DFT results

Crystal; Symmetry; System; Method; Mean atomic volume [Å^3/atom]
LiCa₂AgCl₆; R3, #146; (0001) plane strained biaxially by -1%; HSE06; 25